With r2SCAN+rVV10, we obtain for the reaction O-Pd(acac)* + N2H4 → O-Pd(NHNH2)* + Hacac (co-reactant's ligand exchange; following O-H* + Pd(acac)2 → O-Pd(acac)* + Hacac; the grafted Pd is bonded to one O and one OH of the surface) on α-cristobalite SiO2(101) with 4.9 single silanols per nm² (1.63 nm² cell) (remark: includes a rearrangement of the surface) a zero-point correction to the adsorption energy before reaction of 0.13 eV.